| compound | symmetry | system | theory | volume [Å³ per atom] |
|---|---|---|---|---|
| Cu2Tl2SiTe4 | Ibam, No. 72 | - | r²SCAN+rVV10 | 27.7 |
| Li2MnF4 | P1 | - | r²SCAN | 10.8 |
| Zn14Pt3Ba2 | R3m, No. 160 | without spin polarization | r²SCAN | 17.1 |
| AgNaCs2Cl6 | Fm-3m, No. 225 | - | HSE06 | 29.6 |